Simulation summary

MoSi3C4 (Cm), (010) facet, 6.1 Å thick film by DFT (PBEsol) -> work function φ 4.6 eV
Mo2Rh2Pt5 (C2/m), (100) facet, 16.5 Å thick film by optB88-vdW -> work function φ 5.3 eV
Sc6Ru5Ag (Immm), (001) surface, 13.5 Å film by DFT (r2SCAN) -> work function φ 4.0 eV
PtAgO2 (C2/m), (010) facet, 7.7 Å thick film by DFT (PBEsol) -> work function φ 5.3 eV
Co3Pt (I4/mmm), (100) facet, 3.6 Å thick film by DFT (r2SCAN) -> work function φ 4.7 eV
Pd2AgSn (Fm-3m), (110) facet, 9.0 Å thick film by HSE12 -> work function φ 4.7 eV
Fe2PtPdNi2 (P4/mmm), (101) surface, 5.1 Å film by PBEsol+SOC -> work function φ 4.7 eV
V3C (Pmmn), (100) facet, 10.4 Å thick film by hybrid DFT (HSE06) -> work function φ 4.7 eV
MgRh4Zn3 (R-3m), (11-20) facet, 4.2 Å thick film by DFT (r2SCAN) -> work function φ 4.5 eV
Sc2SeS (R3m), (11-20) surface, 5.5 Å film by r2SCAN+rVV10 -> work function φ 3.3 eV
CoCu3Al4 (P4/mmm), (110) facet, 4.1 Å thick film by hybrid DFT (HSE06) -> work function φ 4.6 eV
Ti8N3O2 (C2/m), (110) facet, 15.1 Å thick film by DFT (LDA) -> work function φ 3.1 eV
TiVRhGa (F-43m), (110) facet, 4.3 Å thick film by hybrid DFT (HSE06) (remark: doubtful: this k-mesh is coarse for a metal) -> work function φ 4.3 eV
TiNb3Ga2, (010) film, thickness: approx. 13 Å, indexing: ordered cell, substitution: Al for outermost Ga by DFT (PBEsol) -> work function φ 4.5 eV
Mo3Cr4 (I4/mmm), (110) facet, 8.4 Å thick film by hybrid DFT (HSE06) -> work function φ 4.7 eV
TaMo (C2/m), (100) facet, 15.9 Å thick film by r2SCAN+SOC -> work function φ 3.9 eV
VRh5 (Cmmm), (010) facet, 11.2 Å thick film by DFT (r2SCAN) -> work function φ 4.7 eV
Sc4RhGa3, (110) film, ~9 Å thick, outermost Ga replaced by Sn by HSE12s -> work function φ 4.2 eV
CuPtSb (F-43m), (110) surface, 8.6 Å film by HSEsol -> work function φ 5.0 eV
VWMoRu (F-43m), (110) facet, 10.8 Å thick film by DFT (PBEsol) -> work function φ 4.9 eV
Hf2ZrC3 (I4/mmm), (110) facet, 6.9 Å thick film by hybrid DFT (HSE06) -> work function φ 3.8 eV
ZrTiSi4 (Pmma), (110) facet, 7.6 Å thick film by TM -> work function φ 4.2 eV
Mn2AlSi, (100) film, thickness: approx. 8 Å, indexing: ordered cell, substitution: In for outermost Al by DFT (LDA) -> work function φ 4.6 eV
KSrBi, (10-10) film, ~10 Å thick, outermost Bi replaced by As by DFT (PBEsol) -> work function φ 3.2 eV
CaMgIn (P4/nmm), (100) facet, 8.9 Å thick film by HISS -> work function φ 3.2 eV
Ta3Pt4 (I4/mmm), (110) facet, 7.1 Å thick film by optPBE-vdW -> work function φ 4.9 eV
MgScAu2Si2 (P-6m2), (11-20) facet, 8.4 Å thick film by r2SCAN+SOC -> work function φ 4.4 eV
ZrNiCuAl (F-43m), (110) facet, 8.6 Å thick film by mTASK -> work function φ 3.5 eV
Rh2Sn3 (P63/mmc), (11-20) facet, 6.3 Å thick film by r2SCAN+D3(BJ)-ATM -> work function φ 4.6 eV
Cu2Al, (001) film, ~8 Å thick ({0001} of the parent hexagonal lattice), outermost Al replaced by Sn by DFT (PBEsol) -> work function φ 4.3 eV
Ti5TaCo6, (010) film, about 12 Å thick ({110} on the underlying cubic axes), with Ni for the outermost Co by DFT (r2SCAN) (remark: doubtful) -> work function φ 4.2 eV
Co2Ag3Cu (P3m1), (11-20) surface, 4.0 Å film by hybrid DFT (HSE06) -> work function φ 4.1 eV